Au₄Cr in I4/m, #87 by r2SCAN meta-GGA → bulk modulus B0 144 GPa
NiCr(BO3)2 in R-3 by r²SCAN+U → calculated density 4.38 g/cm³, E_compound − E_competing phases 32 meV/atom
AlLi₇ in Im3̄m, #229 by DFT (PBE) → net spin moment 0.00 μB per atom
NaPtAs in Cmcm by r2SCAN meta-GGA → calculated density 8.34 g/cm³, energy of cohesion 3.78 eV per atom, total density of states (TDOS) at EF 0.25 per eV per atom